HSE06 at r2SCAN's lattice run on monoclinic O2Zr (space group P2_1/c), interstitial O paired with a substitutional Ti impurity at the Zr site (O_i–Ti_Zr), charge 0, C1 symmetry (remark: the structure may be metastable in r2SCAN) finished: oxygen–oxygen bond distance in the defect centre = 1.441 Å
r2SCAN+rVV10 run on hydroxylated α-Al2O3(0001) slab carrying 15.3 bridging OH groups per square nanometer of surface, O atom (bonded to O of the surface; accepting 2 H bonds from O) of adsorbed atomic O, coverage 0.73 per nm² finished: length of the O–O bond to the surface = 1.48 Å, shortest H···acceptor distance among hydrogen bonds accepted from O = 1.82 Å, height relative to the topmost heavy atom of the surface before adsorption = 1.4 Å
r2SCAN+rVV10 run on bare amorphous InGaZnO4, surface O atom (bonded to O and 2 Ga; 2.4 Å below the adsorbate-free surface's top heavy atom; one of 2 alike) beside reacted XeF2 (split into Xe (on Zn) and 2 × F (on Ga)), coverage 0.86 per nm² (remark: one small patch, and a learned potential made the glass; other products may be lower) finished: d(O–O) = 1.52 Å, shortest O–Ga bond length = 1.88 Å, longest O–Ga bond length = 2.12 Å
PBEsol at r2SCAN's lattice run on β-Ga2O3 (space group C2/m), interstitial O paired with interstitial O (O_i–O_i), charge -2, Ci symmetry finished: oxygen–oxygen bond distance in the defect centre = 1.416 Å
r2SCAN+rVV10 run on Ir(111), with a quarter layer of O in fcc hollows (2×2), O atom (bonded to O, and to 2 Ir of the surface) of intact adsorbed O2, coverage 0.98 per nm² finished: d(O–O) = 1.42 Å, length of the O-Ir bond to the substrate = 2.14 Å, height relative to the topmost heavy atom of the surface before adsorption = 0.5 Å
r2SCAN+rVV10 run on clean Si-Co-Si trilayer-terminated CoSi2(111), O atom (bonded to O, and to Si of the surface; one of 2 alike) of intact adsorbed O2, coverage 0.91 per nm² (remark: at best metastable, as a reacted form is lower; a bond of the surface opens) finished: d(O–O) = 1.50 Å, length of the O-Si bond to the substrate = 1.69 Å, height relative to the topmost heavy atom of the surface before adsorption = 2.1 Å
r2SCAN+rVV10 run on hydroxylated m-HfO2(-111) with terminal and bridging OH coverages of 2.3 and 2.3 nm⁻², surface O atom (bonded to O and 3 Hf; 1.4 Å below the adsorbate-free surface's top heavy atom) beside reacted F2 (split into 2 × F (on Hf)), coverage 0.76 per nm² (remark: other products may be lower) finished: d(O–O) = 1.47 Å, shortest O–Hf bond length = 2.24 Å, longest O–Hf bond length = 2.31 Å
r2SCAN+rVV10 run on bare Co(0001) surface, O atom (bonded to O, and to 2 Co of the surface) of intact adsorbed O2, coverage 1.19 per nm² (remark: at best metastable, as a reacted form is lower) finished: d(O–O) = 1.49 Å, length of the O-Co bond to the substrate = 1.92 Å, height relative to the topmost heavy atom of the surface before adsorption = 1.5 Å
r2SCAN run on ordered Hf0.5Zr0.5O2 (space group Pc), interstitial O (O_i), polar orthorhombic phase, Hf and Zr in alternate (001) planes, charge 0, at a 3-fold site of O, C1 symmetry (remark: the structure may be metastable in r2SCAN) finished: oxygen–oxygen bond distance in the defect centre = 1.450 Å, net μ_spin = 0 μ_B
r2SCAN+rVV10 run on α-cristobalite SiO2(101) with 4.9 Si-CH3 per nm², O atom (in O3; bonded to O, and to C of the surface) of reacted O3 (turned into CH3O3 (with CH3 from the slab, on Si)), coverage 0.61 per nm² (remark: other products may be lower) finished: d(O–O) = 1.42 Å, length of the O-C bond to the substrate = 1.42 Å, height relative to the topmost heavy atom of the surface before adsorption = 0.1 Å
HSE06 at r2SCAN's lattice run on wurtzite ZnO (space group P63mc), interstitial O, charge +1, C1 symmetry finished: oxygen–oxygen bond distance in the defect centre = 1.309 Å
HSE06 at r2SCAN's lattice run on rutile SnO2 (space group P42/mnm), interstitial O, charge 0, C2 symmetry finished: oxygen–oxygen bond distance in the defect centre = 1.455 Å